compound, space group, system, method, remark, result, experimental value
Ca2GeSiN4, I-4, "B incorporated on the Si sublattice, 1 in every 4 substituted", r2SCAN meta-GGA, -, calculated max. energy gap near E_F 3.865 eV; calculated occupied-unoccupied gap 0.000 eV, -
W3MoSe4Te4, P-6m2, "Sb substituting for Mo, 1 in 4", r2SCAN0, "doubtful: the moment doesn't fit the electron count, so bands are partly filled on this k-mesh", calculated max. energy gap near E_F 0.243 eV; calculated occupied-unoccupied gap 0.000 eV; total magnetic moment per cell 0.500 Bohr magnetons; max. atomic spin moment m_s 0.159 Bohr magnetons, -
Cd7Se5Te2, I-4m2, "neutral Se vacancy (site 2 of 3), 28-atom cell", PBEsol0, doubtful: the cell's symmetry or starting geometry may have kept it from a lower structure, calculated max. energy gap near E_F 1.759 eV; calculated occupied-unoccupied gap 1.759 eV, -
Sr2CeO4, Pbam, "Na incorporated on the Sr sublattice, 1 in every 8 substituted", HSE06 hybrid DFT, "doubtful: the run may have ended in a false, metastable or unconverged electronic or spin state", calculated max. energy gap near E_F 2.795 eV; max. atomic spin moment m_s 0.283 Bohr magnetons, -
wurtz-kesterite Cu2ZnSiS4, -, -, HSE06 hybrid DFT, -, calculated max. energy gap near E_F 3.092 eV; calculated occupied-unoccupied gap 3.092 eV, "Cu2ZnSiS4 (α, orthorhombic): band gap = 3.25 eV"
K2PbO3, Cmc2_1, "N incorporated on the O sublattice (next to 2 Pb), 1 in every 18 substituted", DFT-LDA, doubtful, calculated max. energy gap near E_F 0.845 eV, -
Ga5Al2N7, Imm2, -, HSE06 hybrid DFT, -, calculated max. energy gap near E_F 3.463 eV; calculated occupied-unoccupied gap 3.463 eV, -
In5Ga3TeSe7, Pm, -, RS-DDH, -, calculated max. energy gap near E_F 1.260 eV; calculated occupied-unoccupied gap 1.260 eV, -